Calculated properties

[PET-OMat-S+D3(BJ) (machine-learned potential)] Cs2TlCl5 [I4mm], neutral Cl vacancy (1-fold site), 32-atom cell, from the pure elements: E_f = 1.89 eV
[DFT-r2SCAN] hexagonal Sc2SnN [P63/mmc, no. 194], (10-10) surface, slab thickness = 14.1 Å: electron work function = 3.35 eV
[DFT (LDA)] monoclinic MnAsSe [P21/c, no. 14], (001) surface, slab thickness = 10.7 Å: magnetization M = 0.30 μB per atom
[DFT-r2SCAN] triclinic Pt3Cu7 [P-1, no. 2], neutral copper vacancy (V(Cu)) (site 1 of 4), 30-atom simulation cell: DOS near EF (about ±0.4 eV) = 0.484 states/eV per atom